Q: What does vdW-DF give for SnSi3CGe3 [Cm]?
A: The electron band mass is 0.27 m_0.

Q: What does DFT-PBEsol give for Mg2Sc2InGaC4 [I-42m]?
A: The electron band mass is 0.23 m_0.

Task: estimate the DFT-PBE result for a sheet of Pt4SeS3Te4.
Answer: electron band mass 1.24 m_0

Task: estimate the optB88-vdW result for In2Ga2AlP5 [Imm2].
Answer: electron band mass 0.15 m_0